Computed values

[DFT (LDA)] copper tantalum nitride (R-3m) (remark: doubtful: it includes the strain energy of another functional's geometry): formation energy = -0.55 eV per atom
[MACE-MPA-0 (machine-learned potential)] ScHfIr2 (Cmmm) (remark: doubtful: it relaxed to a cell whose proportions differ from the given one's by over 8%): formation energy = -0.98 eV per atom
[PET-OMat-S (machine-learned potential)] MgZrIrMn (F-43m): formation energy = -0.34 eV per atom
[PET-OMat-S (machine-learned potential)] Ni3Sb (P63/mmc): formation energy = -0.13 eV per atom; vs measured: Ni3Sb (δ, Pmmn): formation enthalpy = -75.3 kJ/mol
[DFT-PBEsol] LaPtAl3 (I4mm): formation energy = -0.84 eV per atom
[r2SCAN+D3(BJ)] silver tetrathiophosphate (Pmn21): formation energy = -0.32 eV per atom
[DFT-r2SCAN] VPd2Ag (P4/mmm): formation energy = -0.17 eV per atom
[DFT-HSE06] NiAs-type IrSn (P63/mmc) (remark: doubtful: it includes the strain energy of another functional's geometry): formation energy = -0.35 eV per atom
[r2SCAN+rVV10] Tl2ICl (Amm2): formation energy = -1.02 eV per atom
[AM05] MnTiNbAu (P4mm) (remark: doubtful: it includes the strain energy of another functional's geometry): formation energy = -0.12 eV per atom
[DFT-PBEsol] Sr3SiO (Imma): formation energy = -1.39 eV per atom
[rMS-RPBEl] CsEuS2 (P63/mmc) (remark: doubtful: it includes the strain energy of another functional's geometry): formation energy = -1.51 eV per atom